First-principles data

Formula & Symmetry & Case & Method & Remark & Result \\
\hline
Cd2Zn4SOTe4 & #5 & - & TASK & - & mean electron effective mass 0.15 m_e \\
CaSnSe2 & R-3m & - & DFT-PBEsol & - & elastic constant C13 40.90 GPa; elastic constant C33 84.68 GPa; elastic constant C44 44.10 GPa; Poisson's ratio (Hill average) 0.263; longitudinal speed of sound in a polycrystal 4.318 km/s; transverse speed of sound in a polycrystal 2.450 km/s \\
Lu2In2Se5S & #8 & - & PET-OMAD-S+D3(BJ) (machine-learned potential) & - & formation energy -1.02 eV/atom \\
NaCdPO4 & I-4 & - & DFT-r2SCAN & - & density 3.548 g/cm³; mean distance to the nearest neighbour 1.741 Å; lattice constant a 5.318 Å; lattice constant c 7.624 Å; mean distance from the O site to its first shell of neighbours 1.544 Å \\
ordered Zr0.5Ti0.5Zn5 & #12 & - & PBEsol+DMFT & - & largest lasting moment of a d shell in the paramagnet 0.399 μB; largest instantaneous moment of a d shell 1.828 μB; mass enhancement of the quasiparticles 1.156 \\
K2NiF4-type Ca2SiO4 & #139 & (100) in-plane biaxial strain of +2%, no out-of-plane cell relaxation & rigid-ion Morse (force field) & - & lowest optical phonon at the zone centre (negative if imaginary) 172.1 cm⁻¹ \\
Ge4MgSSe4 & R3m & - & DFT-r2SCAN & - & calculated band gap 0.87 eV \\
BaSrW2O8 & #82 & - & DFT (LDA) & - & calculated band gap 4.33 eV \\
ScAuAg2 & #139 & - & PET-OMat-S (machine-learned potential) & - & formation energy -0.38 eV/atom \\
HfTi2ZrN4 & #156 & same cell size and shape as HfTi2MoN4 & DFT-r2SCAN & - & density of states within about 0.2 eV of the Fermi level 0.339 states/eV per atom \\
CaY2Pt2Au & #107 & - & DFT-PBEsol & - & volume 21.3 Å³/atom \\
BaLa3Pd & I4mm & - & DFT-PBEsol & - & formation energy -0.09 eV/atom \\
Cs2BaCa2Se4 & #12 & - & r2SCAN+D3(BJ) & doubtful: it includes the strain energy of another functional's geometry & formation energy -1.89 eV/atom \\
ZrGeO4 & Cmmm & +3% biaxial strain in the (001) plane, other dimensions held & DFT-r2SCAN & - & energy relative to the unstrained cell 27.73 meV/atom; mean in-plane stress, positive in tension 12.21 GPa \\
Sr2CuSn3 & #8 & - & DFT-PBEsol & - & formation energy -0.49 eV/atom \\
BaSrY2Se6 & #8 & - & DFT-r2SCAN & - & lowest optical phonon at the zone centre (negative if imaginary) 51.36 cm⁻¹; mean electronic relative permittivity 5.760; long-wavelength refractive index (mean over directions) 2.400 \\